First-principles data

Q: What does r²SCAN+rVV10 give for one adsorbed Ta atom on an Ru(0001) substrate?
A: The shortest adatom–Ru bond length at the global-minimum site is 2.39 Å, the adatom z coordinate at its ground-state site, with the clean surface's topmost atom at z = 0 is 1.79 Å, the Bader charge at the most stable site is 0.88 e, the magnitude of the adatom's Hirshfeld magnetic moment (spin only) at the lowest-energy site is 0.00 μ_B and the hcp−fcc hollow-site energy difference is -0.459 eV.